Compound & Space group & lab value & Method & Result \\
\hline
6H-TcBaO3 & P63/mmc, hexagonal & - & DFT (r2SCAN) & mass density 6.94 g cm⁻³; energy above the convex hull of competing phases -73 meV/atom; atomization energy per atom 5.78 eV per atom \\
RuMgO4 & P2/c, monoclinic & - & DFT (r2SCAN) & mass density 4.89 g cm⁻³; energy above the convex hull of competing phases 43 meV/atom; atomization energy per atom 4.83 eV per atom \\
Ba2MgC3O9 & P31c, trigonal & - & DFT (r2SCAN) & mass density 3.96 g cm⁻³; energy above the convex hull of competing phases 20 meV/atom; atomization energy per atom 5.96 eV per atom \\
ordered Zr0.75Ti0.25O2 & I-42m, tetragonal & - & DFT (r2SCAN) & mass density 5.61 g cm⁻³; energy above the convex hull of competing phases 22 meV/atom; atomization energy per atom 7.32 eV per atom \\
AlN & F-43m & AlN (P63mc): cohesive energy = 1113 kJ/mol (heats of formation); AlN (wurtzite, P63mc): density = 3.26 g/cm³ (300 K) & DFT (r2SCAN) & mass density 3.26 g cm⁻³; atomization energy per atom 5.80 eV per atom \\
Cd3Li2O4 & C2/m, monoclinic & - & DFT (r2SCAN) & mass density 6.20 g cm⁻³; energy above the convex hull of competing phases 36 meV/atom; atomization energy per atom 3.42 eV per atom \\
Ni2TlS2 & I4/mmm, tetragonal & - & DFT (PBEsol) & mass density 7.40 g cm⁻³; energy above the convex hull of competing phases 46 meV/atom; total DOS at the Fermi energy 0.86 per eV per atom \\
CuGdKO3 & C2/m, monoclinic & - & r2SCAN+U+rVV10 & mass density 6.01 g cm⁻³; energy above the convex hull of competing phases -18 meV/atom \\